{"formula": "RhV7", "sg": "I4/mmm, no. 139", "xc": "MACE-MPA-0 (machine-learned potential)", "lowest zone-center optical phonon frequency (negative if imaginary) [cm-1]": 137.5}
{"formula": "C8H9NSe", "sg": "P-1, no. 2", "xc": "PBEsol", "remark": "doubtful: it includes the strain energy of another functional's geometry", "heat of formation [eV/atom]": -0.05}
{"formula": "Te2O3F2", "sg": "P-1, no. 2", "case": "+3.6% uniaxial strain along [100], other dimensions held", "xc": "rev-vdW-DF2", "calculated band gap [eV]": 3.22}
{"formula": "Nb4Mo2C3", "sg": "P3m1", "xc": "LDA", "D(E) averaged from about 0.2 eV below to about 0.2 eV above EF [states/eV per atom]": 0.444}
{"formula": "CaMgSTe", "sg": "Amm2, no. 38", "case": "on the lattice of MgCdSTe", "xc": "vdW-DF-cx", "calculated minimum vertical band gap [eV]": 1.286}
{"formula": "Ti3NbCu2", "sg": "P4/mmm", "case": "+1.2% biaxial strain in the (100) plane", "xc": "PBEsol", "atomic volume [A^3/atom]": 14.9}
{"formula": "AlNaMg2Te4", "sg": "I-42m, no. 121", "xc": "MACE-MPA-0 (machine-learned potential)", "bulk modulus K [GPa]": 28}
{"formula": "TaN", "sg": "P-62m, no. 189", "case": "+2% uniaxial strain along [1-100]", "xc": "PBEsol", "calculated band gap [eV]": 0.00, "measured": "unstrained TaN (ε, hexagonal, P-62m): band gap = 0 eV (a metal, no gap)"}
{"formula": "TiSrF6", "sg": "Fm-3m, no. 225", "xc": "r²SCAN", "heat of formation [eV/atom]": -3.93}
{"formula": "ordered Zn0.375Hg0.625S", "sg": "Pm, no. 6", "xc": "HSE06", "average distance from the Hg site to its 4 nearest neighbors [Å]": 2.553}
{"formula": "InGa4AlP6", "sg": "Pmm2", "xc": "r²SCAN", "remark": "doubtful", "me* [m0]": 0.32}
{"formula": "AuCeOS", "sg": "Cmme, no. 67", "xc": "r²SCAN", "D(E) averaged from about 0.2 eV below to about 0.2 eV above EF [states/eV per atom]": 1.805, "spin polarization around the Fermi energy [%]": 87.38, "maximum atom-resolved spin moment [μ_B]": 0.729}
{"formula": "CuAgNi2Al2", "sg": "Amm2", "xc": "LDA", "D(E) averaged from about 0.2 eV below to about 0.2 eV above EF [states/eV per atom]": 0.448}
{"formula": "NbFeBa2O6", "sg": "Fm-3m, no. 225", "xc": "r²SCAN", "net magnetic moment μ [μ_B/atom]": 0.50}
{"formula": "RuV2", "sg": "P-3m1, no. 164", "xc": "SOGGA11", "D(E) averaged from about 0.2 eV below to about 0.2 eV above EF [states/eV per atom]": 0.845, "Fermi velocity averaged over the Fermi surface [10⁵ m/s]": 3.843}
{"formula": "In5CuYb", "sg": "P4/mmm, no. 123", "xc": "MACE-MPA-0 (machine-learned potential)", "lowest zone-center optical phonon frequency (negative if imaginary) [cm-1]": 55.70}